Calculated properties

MnIr<sub>5</sub> in P2/m, monoclinic | r2SCAN | total magnetic moment per atom 0.34 μB/atom
Co<sub>3</sub>NiMn<sub>4</sub> in Im-3m, cubic | WC | total magnetic moment per atom 2.14 μB/atom
Fe<sub>2</sub>Si in P-3m1, trigonal, biaxially strained by +0.5% in the (0001) plane | WC | total magnetic moment per atom 0.67 μB/atom
AgMn2InTe4 in I-42m | mBJ | total magnetic moment per atom 0.00 μB/atom